{"compound": "amorphous InGaZnO4 (a-InGaZnO4)", "system": "In atom (neighbours O at 2.11, 2.15, 2.21 and 2.37 Å; H at 1.73 Å; nearest metal Zn at 3.06 Å; 1.73 Å from the defect) at interstitial H (charge -1; as H on metal; nearest metals In at 1.7 Å, Ga at 2.4 Å, In at 2.6 Å, In at 3.1 Å and In at 3.2 Å)", "method": "DFT-r2SCAN", "remark": "not checked against measurements; a learned potential made the glass; usually not the lowest form at this charge; without the cell's charged background, about 0.2 eV higher per unit of positive charge; with the core hole its sign may differ", "In 1s BE shift (initial state only) vs. mean In BE of the defect-free film [eV]": 0.02, "defect-induced initial-state shift in the In 1s binding energy of the same atom [eV]": -0.38}